zinc-blende CdSe, under biaxial strain of +1.6% in the (001) plane, other dimensions fixed by GGA-PBEsol → energy relative to the unstrained structure 4.585 meV per atom, average in-plane stress (σxx + σyy)/2 (tensile > 0) 1.665 GPa
graphite (C) (P6₃/mmc, #194), under biaxial strain of +1% in the (0001) plane, other dimensions fixed by optB88-vdW → energy relative to the unstrained structure 6.280 meV per atom, average in-plane stress (σxx + σyy)/2 (tensile > 0) 11.77 GPa
La₂O₂Se (P-3m1, #164), uniaxial [0001] strain of +1.5% by PET-MAD-S 1.6 (machine-learned potential) → energy relative to the unstrained structure 1.397 meV per atom, uniaxial stress σ (positive in tension) 1.389 GPa
B2 RuSi, uniaxial [110] strain of -1.5% by GGA-PBE → energy relative to the unstrained structure 1.744 meV per atom, uniaxial stress σ (positive in tension) -3.316 GPa
Ti₂AlN MAX phase, biaxially strained by +1.2% in the (0001) plane by PET-OMAD-S (machine-learned potential) → energy relative to the unstrained structure 3.329 meV per atom, average in-plane stress (σxx + σyy)/2 (tensile > 0) 3.402 GPa
antifluorite Mg₂Si, under biaxial strain of -2.25% in the (001) plane, other dimensions fixed by DFT-LDA → energy relative to the unstrained structure 11.06 meV per atom, average in-plane stress (σxx + σyy)/2 (tensile > 0) -3.766 GPa
L12 TaCo₃, uniaxial [001] strain of +1% by PET-OMat-S (machine-learned potential) → energy relative to the unstrained structure 0.716 meV per atom, uniaxial stress σ (positive in tension) 1.944 GPa
AlB2-type ZrB₂, under biaxial strain of +1% in the (10-10) plane, other dimensions fixed by MACE-MPA-0 (machine-learned potential) → energy relative to the unstrained structure 4.179 meV per atom, average in-plane stress (σxx + σyy)/2 (tensile > 0) 6.355 GPa
LiPN₂ (I-42d, #122), uniaxial [100] strain of -1% by AM05 → energy relative to the unstrained structure 0.629 meV per atom, uniaxial stress σ (positive in tension) -1.884 GPa
rutile GeO2 (P42/mnm), +3% biaxial strain in the (001) plane, other dimensions held by GGA-PBE → energy relative to the unstrained structure 17.61 meV per atom, average in-plane stress (σxx + σyy)/2 (tensile > 0) 9.321 GPa
NiAs-type NiSb, uniaxial [0001] strain of +3% by SevenNet-l3i5 (machine-learned potential) → energy relative to the unstrained structure 5.284 meV per atom, uniaxial stress σ (positive in tension) 3.138 GPa
wurtzite SiGe (P63mc), -2.4% biaxial strain in the (0001) plane by Tersoff (force field) → energy relative to the unstrained structure 16.00 meV per atom, average in-plane stress (σxx + σyy)/2 (tensile > 0) -5.176 GPa
Hf2Au (I4/mmm), +2.4% biaxial strain in the (001) plane, other dimensions held by PET-OMAD-S (machine-learned potential) → energy relative to the unstrained structure 17.76 meV per atom, average in-plane stress (σxx + σyy)/2 (tensile > 0) 5.722 GPa
rock-salt PbSe, uniaxial [001] strain of +2.4% by GGA-PBEsol → energy relative to the unstrained structure 6.192 meV per atom, uniaxial stress σ (positive in tension) 2.801 GPa
NaTlO₂ (sodium thallium oxide) (R-3m, #166), under biaxial strain of -3% in the (0001) plane, other dimensions fixed by PBEsol+D3(BJ) → energy relative to the unstrained structure 19.82 meV per atom, average in-plane stress (σxx + σyy)/2 (tensile > 0) -8.582 GPa
marcasite-type FeSe2 (Pnnm), +1% uniaxial strain along [001] by GGA-PBEsol → energy relative to the unstrained structure 1.023 meV per atom, uniaxial stress σ (positive in tension) 2.162 GPa
InGaN₂ (indium gallium nitride) (P-4m2, #115), biaxially strained by +1% in the (110) plane by SevenNet-l3i5+D3(BJ) (machine-learned potential) → energy relative to the unstrained structure 1.347 meV per atom, average in-plane stress (σxx + σyy)/2 (tensile > 0) 1.583 GPa
ZnO (F-43m), -1.2% uniaxial strain along [110] by PET-MAD-S 1.6 (machine-learned potential) → energy relative to the unstrained structure 0.647 meV per atom, uniaxial stress σ (positive in tension) -1.406 GPa
NaCl-type BaSe, biaxially strained by -0.5% in the (001) plane by r2SCAN+D4 → energy relative to the unstrained structure 0.666 meV per atom, average in-plane stress (σxx + σyy)/2 (tensile > 0) -0.528 GPa
body-centered cubic Nb, under biaxial strain of +1.5% in the (001) plane, other dimensions fixed by DFT-LDA (remark: doubtful) → energy relative to the unstrained structure 10.18 meV per atom
ZnGeN₂ (R-3m, #166), under biaxial strain of +1% in the (0001) plane, other dimensions fixed by GGA-PBEsol → energy relative to the unstrained structure 2.748 meV per atom, average in-plane stress (σxx + σyy)/2 (tensile > 0) 5.461 GPa
beta1-Ni₃Si, uniaxial [111] strain of -1.6% by PET-MAD-S 1.6 (machine-learned potential) → energy relative to the unstrained structure 2.984 meV per atom, uniaxial stress σ (positive in tension) -5.762 GPa
GaAl3N4 (P-4m2), +3% uniaxial strain along [001] by PBE+D4 → energy relative to the unstrained structure 5.330 meV per atom, uniaxial stress σ (positive in tension) 5.645 GPa
antifluorite Li₂Se, biaxially strained by -2% in the (111) plane by MS2 → energy relative to the unstrained structure 3.989 meV per atom, average in-plane stress (σxx + σyy)/2 (tensile > 0) -1.923 GPa